{"compound": "aqueous [MoO2(C2H3O3)(OH)(H2O)]", "system": "octahedral, singlet, ligand bound by 1 alcohol OH and 1 carboxyl O, protonated at coordinated alcohol O; ligand, in any protonation state: glycolate", "method": "B3LYP-D4/C-PCM with 12 explicit outer waters", "mean bond length from Mo to the ligand's carboxyl O [Å]": 2.043, "mean bond length from Mo to the ligand's alcohol OH [Å]": 2.258, "mean bond length from Mo to oxo [Å]": 1.716, "mean bond length from Mo to hydroxide [Å]": 1.870, "mean bond length from Mo to water [Å]": 2.286, "number of hydrogen bonds donated to the outer waters": 4}